DFT results

Formula; Symmetry; System; Functional; Remark; Calculated energy gap [eV]; measured
IrAgCu3; Cm; +3.6% biaxial strain in the (001) plane; HSE12s; -; 0.00; -
Pd3TeS2Se3; P3m1; -; r²SCAN+rVV10; -; 0.00; -
MgP; P-6m2; -; PBEsol; -; 0.00; -
In3AsS2; No. 71; constrained to the Sc3AsS2 lattice; LDA; -; 0.00; -
Al2Se5; No. 87; uniaxial [100] strain of +2%, laterally clamped; SOGGA11-X; -; 3.86; -
Al5PAs2Sb2; No. 44; -; HSE06; -; 1.60; -
Mg2CdZnTe4; P-4m2; +1% biaxial strain in the (110) plane; HSE06; -; 2.32; -
AgYbSb; No. 216; -; HSE06; -; 0.32; -
SnGaSe3; No. 162; biaxial ε∥ = -0.75%, (0001) plane; HSE06+D3(BJ); -; 0.64; -
InCuAg; No. 107; biaxial ε∥ = -1.5%, (100) plane; r2SCAN; -; 0.00; -
HfRuI6; P-31m; +1.5% biaxial strain in the (0001) plane, other dimensions held; SCAN; -; 1.66; -
Ga4InAs2Sb3; No. 160; -; r2SCAN; -; 0.00; -
GeIBr2; No. 12; -; RS-DDH; -; 4.35; -
LuInSe2; Cm; -; r²SCAN0; -; 1.87; -
CdAgCuGeTe4; No. 82; -; HISS; -; 0.99; -
Cd2RaSb2; No. 164; at 6 gigapascals; HISS+SOC; -; 0.79; -
Al2Ir; Pmmm; -; HSE12s; -; 0.00; -
Mg3ZnO4; Cmmm; -1% biaxial strain in the (001) plane; GW (G₀W₀@HSE06); -; 6.62; -
GaCl2I; No. 2; at 0.5 gigapascals; HSE06+D3; -; 4.35; -
Sc2CdS4; No. 111; constrained to the CdAl2S4 lattice; N12; -; 2.01; unstrained Sc2CdS4 (spinel, Fd-3m): optical gap 2.3 eV (optical absorption)
FeLiF6; No. 148; -; DD-PBE0; -; 5.57; -
RuTa3CN3; No. 6; -; PBEsol; -; 0.00; -
ZnHgCd2Se4; No. 38; -; PBEsol; doubtful: the gap is so narrow that the bands may be crossed or inverted; 0.09; -
InGa5Se6; Cm; -; LDA; -; 0.93; -